D0a Cu₃Al, point defect Ag_Cu (site 2 of 2), 1 out of 24
functional: r2SCAN
substitution energy: 0.62 eV